{"formula": "Ga4CO4", "sg": "I-4, no. 82", "xc": "DFT-LDA", "mean clamped-ion dielectric constant": 4.415, "n∞ (orientational average)": 2.101, "linear birefringence (e-ray index minus o-ray index)": 0.049}
{"formula": "B4N3P", "sg": "Cm, no. 8", "xc": "DFT (PBEsol)", "remark": "doubtful", "mean clamped-ion dielectric constant": 6.922, "n∞ (orientational average)": 2.631}
{"formula": "Li2Mg2SbP", "sg": "P4mm, no. 99", "xc": "DFT (PBEsol)", "remark": "doubtful", "mean clamped-ion dielectric constant": 9.293, "n∞ (orientational average)": 3.048}
{"formula": "Sc2InGa2N5", "sg": "C2/m", "xc": "r2SCAN+D3(BJ)-ATM", "mean clamped-ion dielectric constant": 8.179, "n∞ (orientational average)": 2.860}
{"formula": "Cs2RbRhF6", "sg": "R-3", "xc": "DFT (PBEsol)", "mean clamped-ion dielectric constant": 2.559, "n∞ (orientational average)": 1.600, "linear birefringence (e-ray index minus o-ray index)": 0.002}
{"formula": "CsIO3", "sg": "R3m, no. 160", "xc": "DFT (r2SCAN)", "mean clamped-ion dielectric constant": 3.191, "n∞ (orientational average)": 1.786, "linear birefringence (e-ray index minus o-ray index)": -0.115}
{"formula": "BeCd3S2Te2", "sg": "Cm, no. 8", "xc": "DFT (r2SCAN)", "remark": "doubtful", "mean clamped-ion dielectric constant": 6.689, "n∞ (orientational average)": 2.586}
{"formula": "CsICl2", "sg": "R-3m", "xc": "DFT (r2SCAN)", "mean clamped-ion dielectric constant": 3.204, "n∞ (orientational average)": 1.790, "linear birefringence (e-ray index minus o-ray index)": 0.453, "expt.": "refractive index 1.637 (at 589 nm, in the basal plane)"}
{"formula": "CsKSb2SSe3", "sg": "P1, no. 1", "xc": "r2SCAN+D3(BJ)-ATM", "mean clamped-ion dielectric constant": 5.080, "n∞ (orientational average)": 2.254}
{"formula": "LaBiO4", "sg": "C2/c", "xc": "DFT (PBEsol)", "remark": "doubtful", "mean clamped-ion dielectric constant": 5.796, "directionally averaged lattice thermal conductivity κL at room temperature [W m-1 K-1]": 4.858, "mean κ_lat of the monoisotopic crystal at room temperature [W m-1 K-1]": 4.859, "n∞ (orientational average)": 2.407}
{"formula": "MgIn2Se4", "sg": "I-42m, no. 121", "xc": "DFT-LDA", "remark": "doubtful", "mean clamped-ion dielectric constant": 7.608, "n∞ (orientational average)": 2.758}
{"formula": "Cs3K3BrCl2I3", "sg": "Cm, no. 8", "xc": "DFT (PBEsol)", "mean clamped-ion dielectric constant": 2.776, "n∞ (orientational average)": 1.666}
{"formula": "Li3PTe4", "sg": "P-43m, no. 215", "xc": "DFT (PBEsol)", "remark": "doubtful", "mean clamped-ion dielectric constant": 3.786, "n∞ (orientational average)": 1.946}
{"formula": "AgCNS", "sg": "C2/c, no. 15", "case": "strained +4.5% in shear between [010] and [100]", "xc": "GAM", "mean clamped-ion dielectric constant": 4.327, "n∞ (orientational average)": 2.080}
{"formula": "NaBrF2", "sg": "P6_3/mmc, no. 194", "xc": "AM05", "mean clamped-ion dielectric constant": 2.420, "n∞ (orientational average)": 1.556}
{"formula": "CdSb2", "sg": "Pna2_1, no. 33", "xc": "EV93", "remark": "doubtful", "mean clamped-ion dielectric constant": 12.07, "n∞ (orientational average)": 3.474}